Calculated properties

| Crystal | Symmetry | Method | Resistivity times mean free path along worst axis [×10⁻¹⁶ Ω m²] |
|---|---|---|---|
| BaPtSr | C2/m, monoclinic | r²SCAN+rVV10 | 44.7 |